Computed values

Crystal  System  Functional  Remark  E_elec(PC) rel. to isolated reactants [kJ mol⁻¹]
rupture of the Si–N bond of Si(OSiH3)2(OH)-NHSiH3 (a model cluster for silicon oxynitride) by a water molecule with the aid of H3PO4 in aqueous solution  3 additional explicit water molecules, 1 M etchant, associative mechanism  ωB97M-V/SMD//B3LYP-D4  this method missed its lab check  -101.1
Ge(SiH3)(OH)2-H + OH⁻ (aqueous Ge-H cleavage, SiGe cluster model)  3 additional explicit water molecules, 1 M etchant, associative mechanism  ωB97M-V/SMD//B3LYP-D4  this method missed its lab check  -59.8